Compound & Space group & Method & Density of states within about 0.4 eV of the Fermi energy [states/eV per atom] \\
\hline
Ca$_2$MgCu$_4$Si$_3$ & P-4m2 & r²SCAN-L & 0.390 \\